Within r²SCAN, SrLaFe9Pt3InSb36 (space group P3, trigonal) is found to have a V/N of 23 A^3/atom.